Simulation summary

1. Ni₅PtAl₆ (Cmmm): DFT-r2SCAN interband part of Im ε(ω) at a photon energy of 3 eV 12, interband part of Im ε(ω) at a photon energy of 5 eV 8.5